In2CdTe2 in P21/m by SCAN+rVV10 -> electronic density of states near the Fermi level (within about 0.2 eV) 0.296 states/eV per atom